{"compound": "sapphire (Al2O3)", "system": "Ni substitutional on Al, charge 0, spin 1/2, about C1 symmetry, nucleus: O with 3 Al at 1.84 to 1.94 Å and 1 Ni at 1.94 Å, 1.94 Å from the atom with the most spin", "method": "r2SCAN on HSE06 geometries", "remark": "the sign means little, as η is near 1", "¹⁷O NQCC [MHz]": -3.30}